DFT results

When ordered MgTe0.5Se0.5 (No. 123) is calculated with DFT-HSE06 (remark: doubtful: it includes the strain energy of another functional's geometry), the mixing energy relative to MgSe and MgTe in the Fm-3m structure is 57.18 meV/atom.